{"compound": "amorphous mixed oxide of indium, gallium and zinc in the atomic proportions 2:2:1", "system": "Zn atom (bonded to 4 O at 1.87 to 2.03 Å), defect-free, quenched sample 1", "method": "r²SCAN", "remark": "such values missed their lab check; a learned potential made the glass", "⁶⁷Zn quadrupole coupling C_Q (eQV_zz/h) [MHz]": -28.9, "asymmetry η_Q of the quadrupole coupling tensor": 0.63}
{"compound": "amorphous SiO2 bearing 1.4 free OH groups per nm²", "system": "ligand transfer O* + SO2Cl2 → O-SO2Cl* + Cl*, which hands Cl to a top Si atom (originally bonded to 4 O), 1.45 nm² cell", "method": "ωB97M-V//r2SCAN+rVV10", "remark": "not checked against measurements; one patch of a glass that a learned potential made; the site is in a strained three-membered ring; the surface is metastable, as it has a lower form", "ΔE‡ relative to the adsorbed state [eV]": 2.52, "ΔE_TS (relative to the separated reactants) [eV]": 1.84, "activation barrier in the reverse direction [eV]": 3.46, "effective barrier, defined as the largest rise from any state to a later state [eV]": 2.52}
{"compound": "isolated neutral Mn–Ag atom pair", "system": "lowest electronic state found, classical scattering by the repulsive part of the potential, Mn striking Ag at rest, by laboratory energy", "method": "scalar-relativistic r2SCAN", "remark": "not checked against measurements", "stopping cross section due to elastic nuclear collisions at 151 eV [eV Å²]": 277, "stopping cross section due to elastic nuclear collisions at 453 eV [eV Å²]": 508, "stopping cross section due to elastic nuclear collisions at 1509 eV [eV Å²]": 937, "stopping cross section due to elastic nuclear collisions at 4528 eV [eV Å²]": 1510}
{"compound": "CH3CH2CH2C on Rh(211)", "method": "optB88-vdW//rev-vdW-DF2", "remark": "the same calculation in rev-vdW-DF2 missed its lab check", "ΔE_f [CH4(g)/H2(g) reference] [eV]": 2.08}
{"compound": "a-In-Ga-O (cation ratio In:Ga = 1:1)", "system": "O atom (bonded to 1 In and 2 Ga; 3.12 Å from the defect) at an O vacancy (charge 0; the missing O was bonded to 2 In and 1 Ga; nearest metals Ga at 1.5 Å, In at 1.7 Å, In at 2.7 Å, Ga at 3.1 Å and Ga at 3.2 Å)", "method": "HSE06 on r2SCAN geometries", "remark": "such values missed their lab check; a learned potential made the glass", "electric quadrupole coupling constant C_Q of the O-17 nucleus [MHz]": 4.92}
{"compound": "hydroxylated monoclinic ZrO2 (-111) surface with a bridging OH density of 4.5 nm⁻²", "system": "reaction [C4H9O]* + Ru(tmm)(CO)3 → [C4H9O]Ru(tmm)(CO)2* + CO (Ru(tmm)(CO)3 = tricarbonyl(trimethylenemethane)ruthenium) at a full inhibitor layer of butanal (bound by butanal + H* → C4H9O*; 3.0 per nm²), less one molecule per cell,, 1.33 nm² cell, gas at 10 Pa", "method": "transition-state theory on r2SCAN+rVV10", "remark": "not checked against measurements; an unconfirmed saddle; with estimated vibrations", "log₁₀ of the Arrhenius prefactor for the surface reaction starting from the adsorbed state, in s⁻¹, at 250 °C": 13.1, "log10(k/s⁻¹) from the adsorbed state at 250 °C": -6.5}
{"compound": "hydrogen interstitial at the Σ75 asymmetric grain boundary (3 -4 0)/(2 -11 10) in face-centered cubic copper, misorientation angle 52.2°", "system": "site ranked 2 of 151 from the most stable by a learned potential, 1.04 solute atoms per nm²", "method": "GGA-PBEsol", "remark": "not checked against measurements", "binding energy relative to the solute's most stable bulk Cu site, negative when bound [eV]": -0.23}
{"compound": "Sn in place of one Si atom 5.1 Å below the Si-terminated PtSi(011) surface", "system": "axes b < a < c", "method": "RPBE on rescaled rev-vdW-DF2 geometries", "remark": "the same calculation in rev-vdW-DF2 missed its lab check on pure metals", "substitution energy E_sub (Sn from solid α-Sn, Si to solid Si) [eV]": 0.99}
{"compound": "gaseous HfPhCl3", "system": "name: trichloro(phenyl)hafnium", "method": "ωB97X-D3(BJ)", "hafnium–carbon distance (centre to ligand) [Å]": 2.171, "hafnium–chlorine distance (centre to ligand) [Å]": 2.328, "minimum C-Hf-Cl angle [°]": 106, "maximum C-Hf-Cl angle [°]": 107, "smallest ∠(Cl–Hf–Cl) [°]": 111, "largest chlorine–hafnium–chlorine bond angle [°]": 113}
{"compound": "F-loss channel forming SbOF⁻ in DEA to gaseous SbOF2", "method": "r2SCAN-D4//ωB97X-D3(BJ)", "remark": "not checked against measurements", "thermochemical reaction threshold ΔE(0 K) [eV]": 1.42}
{"compound": "In-site-doped InGaZnO4 (R3m, Si/(Si + In) = 6.25 at.%, N_Si = 7.7×10²⁰ cm⁻³)", "system": "crystal with Ga and Zn in separate layers, periodic array of neutral dopants, at the undoped r2SCAN lattice, no spin-orbit coupling", "method": "r²SCAN", "remark": "not checked against measurements", "dopant scattering strength for electrons 1.09 eV from the band edge at scattering vector 0.60 Å⁻¹, as rms matrix element times cell volume [eV Å³]": 22}
{"compound": "dissociation of adsorbed CH3CHCH3 into adsorbed CH3CCH3 and H on the Co/Si-terminated CoSi(100) surface", "method": "rev-vdW-DF2", "transition-state C–H bond length for the bond being broken [Å]": 1.78, "ν_imag of the transition state (magnitude, slab frozen) [1/cm]": 615, "q_ads(TS), net Bader charge [e]": -0.78, "zero-point energy correction to the forward activation energy [eV]": -0.13}